DFT-HSE06 predicts that a complex of magnesium at the hafnium position and aluminum at the hafnium position in baddeleyite-type HfO$_{2}$ (remark: the host may rearrange around Al_Hf–Mg_Hf(-1)) has a binding energy E$_{b}$ ((Al$_\text{Hf}$-Mg$_\text{Hf}$)$^{-}$ formed from Al$_\text{Hf}^{-}$ + Mg$_\text{Hf}^{0}$, > 0 is attractive) of 1.10 eV.
DFT-r2SCAN predicts that a complex of nitrogen at the oxygen position and lanthanum at the zirconium position in ZrSiO$_{4}$ in I4$_{1}$/amd, #141 has a donor level (+/0) above E$_{v}$ of 0.76 eV, an acceptor level (0/-) above E$_{v}$ of 1.02 eV and a double acceptor level (-/2-) above E$_{v}$ of 2.13 eV.
DFT-r2SCAN gives EuNbO3 in Imma a formation energy of -3.06 eV atom⁻¹.
DFT-r2SCAN gives ErBi$_{2}$O$_{4}$Cl (102) in P4/mmm, #123 (O termination above O and Bi) (remark: 4f levels left out) a directionally averaged tensile surface stress of 1.1 N/m.